Formula, Case, Method, Remark, Result
"substitutionally Si-doped InAlP₂ (P-4m2, 6.25% of P sites, 1.4×10²¹ cm⁻³)", "ordered alloy, periodic array of neutral dopants, at the undoped r2SCAN lattice, no spin-orbit coupling", LAK on r²SCAN geometries, the same calculation in HSE06 missed its lab check, theoretical change in the band gap on doping (between the host-like band edges) -0.234 eV
2H-WS₂ (P63/mmc) doped on the S site to I/(I + S) = 6.25% (2.3×10²¹ cm⁻³), "bulk layered crystal, periodic array of neutral dopants, at the undoped r2SCAN+rVV10 lattice, no spin-orbit coupling", LAK on r²SCAN+rVV10 geometries, the same calculation in HSE06 missed its lab check, theoretical change in the band gap on doping (between the host-like band edges) -0.242 eV
F-43m phase of ZnTe with I-for-Te substitution at 6.25% of the Te positions (doping level 1.1×10²¹ cm⁻³), "periodic array of neutral dopants, at the undoped r2SCAN+rVV10 lattice, no spin-orbit coupling", LAK on r²SCAN geometries, the same calculation in HSE06 missed its lab check, theoretical change in the band gap on doping (between the host-like band edges) -0.005 eV
GaSb (F-43m) with C on 6.25% of the Sb sites (1.1×10²¹ cm⁻³), "periodic array of neutral dopants, at the undoped r2SCAN+rVV10 lattice, no spin-orbit coupling", HSE06 on r²SCAN geometries, this method missed its lab check, theoretical change in the band gap on doping (between the host-like band edges) -0.489 eV
"Si-substituted GaSb (F-43m, 1.56% Si occupancy on the Sb site, 2.7×10²⁰ cm⁻³)", "periodic array of neutral dopants, at the undoped r2SCAN+rVV10 lattice, no spin-orbit coupling", r2SCAN, the same calculation in HSE06 missed its lab check, theoretical change in the band gap on doping (between the host-like band edges) -0.003 eV
Si_Ti-doped cubic SrTiO₃ (Pm-3m) at 6.25% Ti-site occupancy (1.0×10^21 cm^-3), "periodic array of neutral dopants, at the undoped r2SCAN lattice, no spin-orbit coupling", LAK on r²SCAN geometries, the same calculation in HSE06 missed its lab check, theoretical change in the band gap on doping (between the host-like band edges) -0.038 eV
"GaN:Zr (P63mc, [Zr] = 2.7×10²¹ cm⁻³, 6.25% of Ga sites)", "periodic array of neutral dopants, at the undoped r2SCAN lattice, no spin-orbit coupling", LAK on r²SCAN geometries, "the same calculation in HSE06 missed its lab check; dopant states pin the Fermi level, so the carrier count is an estimate", theoretical change in the band gap on doping (between the host-like band edges) 0.105 eV
β-Ga₂O₃ (C2/m) containing Ce_Ga defects at 6.3×10²⁰ cm⁻³ (1.67% of all Ga sites), "periodic array of neutral dopants, site beside 6 O, at the undoped r2SCAN lattice, no spin-orbit coupling", TASK on r²SCAN geometries, "the same calculation in HSE06 missed its lab check; dopant states pin the Fermi level, so the carrier count is an estimate", theoretical change in the band gap on doping (between the host-like band edges) 0.066 eV
"Sn-substituted anatase TiO₂ (I41/amd) ([Sn] = 1.8×10²¹ cm⁻³, 6.25% of Ti sites)", "periodic array of neutral dopants, at the undoped r2SCAN lattice, no spin-orbit coupling", HSE06 on r²SCAN geometries, this method missed its lab check, theoretical change in the band gap on doping (between the host-like band edges) 0.095 eV
α-Ga₂O₃ (R-3c) with Cl/(Cl+O) = 4.17% (2.6×10²¹ cm⁻³), "periodic array of neutral dopants, at the undoped r2SCAN lattice, no spin-orbit coupling", HSE06 on r²SCAN geometries, this method missed its lab check, theoretical change in the band gap on doping (between the host-like band edges) -0.165 eV
Mg_B-doped cubic BN (F-43m) at 6.25% B-site occupancy (5.3×10^21 cm^-3), "periodic array of neutral dopants, at the undoped r2SCAN lattice, no spin-orbit coupling", r2SCAN, the same calculation in HSE06 missed its lab check, theoretical change in the band gap on doping (between the host-like band edges) -0.271 eV
MgZnO2 (Pmc21) with Mo on 6.25% of the Mg sites (1.3×10²¹ cm⁻³), "ordered alloy, periodic array of neutral dopants, at the undoped r2SCAN lattice, site symmetry 1, no spin-orbit coupling", LAK on r²SCAN geometries, "the same calculation in HSE06 missed its lab check; another form is close in energy, and other methods may prefer it", theoretical change in the band gap on doping (between the host-like band edges) 0.076 eV
Nb_Ti-doped cubic SrTiO₃ (Pm-3m) at 6.25% Ti-site occupancy (1.0×10^21 cm^-3), "periodic array of neutral dopants, at the undoped r2SCAN lattice, no spin-orbit coupling", HSE06 on r²SCAN geometries, this method missed its lab check; forms that distort the whole host were lower, theoretical change in the band gap on doping (between the host-like band edges) 0.051 eV
2H-WS2 (P63/mmc) with Zr on 4.17% of the W sites (7.7×10²⁰ cm⁻³), "bulk layered crystal, periodic array of neutral dopants, at the undoped r2SCAN+rVV10 lattice, no spin-orbit coupling", LAK on r²SCAN+rVV10 geometries, "not checked against measurements; its carriers just fill a band of the ordered array, and might be free in a random alloy", theoretical change in the band gap on doping (between the host-like band edges) -0.099 eV
2H-MoTe2 (P63/mmc) with Ti on 4.17% of the Mo sites (5.4×10²⁰ cm⁻³), "bulk layered crystal, periodic array of neutral dopants, at the undoped r2SCAN+rVV10 lattice, site symmetry mm2, no spin-orbit coupling", TASK on r²SCAN+rVV10 geometries, "not checked against measurements; another form is close in energy, and other methods may prefer it; other states lie between the host-like edges", theoretical change in the band gap on doping (between the host-like band edges) -0.081 eV
2H-MoS₂ (P63/mmc) substitutionally doped with fluorine to 7.7×10²⁰ cm⁻³ (2.08% of the sulfur sites), "bulk layered crystal, periodic array of neutral dopants, at the undoped r2SCAN+rVV10 lattice, site symmetry m, no spin-orbit coupling", TASK on r²SCAN+rVV10 geometries, "not checked against measurements; another form is close in energy, and other methods may prefer it; other states lie between the host-like edges; the band edge that is followed isn't the host's outermost in this method", theoretical change in the band gap on doping (between the host-like band edges) 0.020 eV
α-Ga₂O₃ (R-3c) with F/(F+O) = 4.17% (2.6×10²¹ cm⁻³), "periodic array of neutral dopants, at the undoped r2SCAN lattice, no spin-orbit coupling", TASK on r²SCAN geometries, the same calculation in HSE06 missed its lab check, theoretical change in the band gap on doping (between the host-like band edges) -0.150 eV
diamond (Fd-3m) with Al on 3.12% of the C sites (5.5×10²¹ cm⁻³), "periodic array of neutral dopants, at the undoped r2SCAN lattice, no spin-orbit coupling", TASK on r²SCAN geometries, the same calculation in HSE06 missed its lab check, theoretical change in the band gap on doping (between the host-like band edges) -0.600 eV
"As-substituted ZnTe (F-43m, 1.56% As occupancy on the Te site, 2.8×10²⁰ cm⁻³)", "periodic array of neutral dopants, at the undoped r2SCAN+rVV10 lattice, no spin-orbit coupling", TASK on r²SCAN geometries, the same calculation in HSE06 missed its lab check, theoretical change in the band gap on doping (between the host-like band edges) -0.043 eV
3C-SiC (space group F-43m) doped with 1.5×10²¹ cm⁻³ Mg occupying 3.12% of the C sites, "periodic array of neutral dopants, at the undoped r2SCAN lattice, site symmetry 3m, no spin-orbit coupling", HSE06 on r²SCAN geometries, "not checked against measurements; another form is close in energy, and other methods may prefer it; other states lie between the host-like edges", theoretical change in the band gap on doping (between the host-like band edges) 0.195 eV; theoretical gap between the doped cell's filled and empty bands (at the sampled k-points) 0.575 eV
P-4m2 phase of InAlP₂ with germanium substituted for 3.12% of its indium atoms (3.4×10²⁰ dopants per cm³), "ordered alloy, periodic array of neutral dopants, at the undoped r2SCAN lattice, no spin-orbit coupling", LAK on r²SCAN geometries, not checked against measurements; other states lie between the host-like edges, theoretical change in the band gap on doping (between the host-like band edges) -0.021 eV
P3̅m1 HfS₂ with V at 3.1×10²⁰ cm⁻³ on 2.08% of Hf sites, "bulk layered crystal, periodic array of neutral dopants, at the undoped r2SCAN+rVV10 lattice, no spin-orbit coupling", TASK on r²SCAN+rVV10 geometries, not checked against measurements; other states lie between the host-like edges, theoretical change in the band gap on doping (between the host-like band edges) 0.012 eV
"S-substituted InSb (F-43m, 3.12% S occupancy on the Sb site, 4.5×10²⁰ cm⁻³)", "periodic array of neutral dopants, at the undoped r2SCAN+rVV10 lattice, no spin-orbit coupling", TASK on r²SCAN geometries, the same calculation in HSE06 missed its lab check, theoretical change in the band gap on doping (between the host-like band edges) -0.138 eV